First-principles data

Calculations on Ni<sub>2</sub>Ti<sub>13</sub>(010) surface in P-1, #2 (thickness t = 12.8 Å) with vdW-DF2 yield an electron work function of 3.75 eV. With optB88-vdW, we obtain for a (100)-cut slab of NiRb<sub>3</sub>O<sub>2</sub> (≈9 Å thick, Rb → Cs substitution at the outermost Rb sites) an electron work function of 1.08 eV. Calculations on the (001) surface of Zn2ZrGe2 in Cmcm (3.8 Å film) with HISS yield an electron work function of 4.40 eV. Calculations on the (100) surface of Ir2CoZn in I-4m2 (3.7 Å film) with DFT-LDA yield an electron work function of 4.14 eV. Calculations on In<sub>3</sub>Hf<sub>5</sub>(110) surface in P4/mmm, #123 (thickness t = 4.3 Å) with HSE yield an electron work function of 4.05 eV. With r²SCAN, we obtain for orthorhombic TiLaO<sub>3</sub>(100) surface (thickness t = 8.4 Å) an electron work function of 2.72 eV. With GGA-PBEsol, we obtain for the (11-20) surface of Hf2WTiC4 in R3m (4.7 Å film) an electron work function of 3.92 eV. With HSE, we obtain for a (11-20)-cut slab of PtCsF<sub>6</sub> (approximately 8 Å thick, indexed in the ordered unit cell, with Br on the outermost F sites) an electron work function of 6.70 eV.